Q: What does r²SCAN give for MgSc2Y3 (P4/mmm)?
A: The mean interband ε2 from 800 to 2500 nm is 33.

Task: estimate the r2SCAN+U result for ferrous orthotitanate (Fe2TiO4) (C2/c).
Answer: hole mass (at 2° from [101]) 4.0 m_e and hole mass (along b) 6.9 m_e